Computed values

## CdSiAs2 (space group No. 33), carriers: holes
HSE06 with spin-orbit coupling where it matters, at 300 K results
HSE06 hole DOS mass: 0.43 m0

## Ca2Mg3ZnAs2P2 (space group No. 6), carriers: holes
HSE06 with spin-orbit coupling where it matters, at 300 K results
HSE06 hole DOS mass: 0.58 m0

## 2H-Si
HSE06 with spin-orbit coupling where it matters, at 300 K results
HSE06 hole DOS mass: 0.45 m0

## Th2N2Te (space group No. 137)
HSE06 with spin-orbit coupling where it matters, at 300 K results
HSE06 hole DOS mass: 4.48 m0

## Be3TeSe2 (space group Cc)
HSE06 with spin-orbit coupling where it matters, at 300 K results
HSE06 hole DOS mass: 0.53 m0

## CuBeAl2GeAs3S2 (space group No. 21), carriers: holes
HSE06 with spin-orbit coupling where it matters, at 300 K results
HSE06 hole DOS mass: 0.59 m0

## AgMgBeAlTe4 (space group No. 82)
HSE06 with spin-orbit coupling where it matters, at 300 K results
HSE06 hole DOS mass: 0.54 m0

## CdZn4Be3Se8 (space group No. 1), carriers: holes
HSE06 with spin-orbit coupling where it matters, at 300 K results
HSE06 hole DOS mass: 0.60 m0

## MgZnBe2Te4 (space group Pc), carriers: holes
HSE06 with spin-orbit coupling where it matters, at 300 K results
HSE06 hole DOS mass: 0.50 m0

## Mg4InPTe4 (space group No. 4), carriers: holes
HSE06 with spin-orbit coupling where it matters, at 300 K results
HSE06 hole DOS mass: 0.99 m0

## zinc-blende AlP (space group No. 216)
HSE06 results
HSE06 hole DOS mass: 1.58 m0
valence-band Nv*K* at the HSE06 level: 3.5
hole mass mh along the lowest-mass direction with the HSE06 hybrid functional: 0.69 m0
HSE06 hole effective mass along the heaviest direction: 0.69 m0
smallest HSE06-calculated vertical energy distance from the hole band to the next band near the VB edge: 0.00 eV
assured Nv*K* for holes (HSE06): 3.5

## orthorhombic Cu8SiS6
HSE06 with spin-orbit coupling where it matters, at 300 K results
HSE06 hole DOS mass: 1.42 m0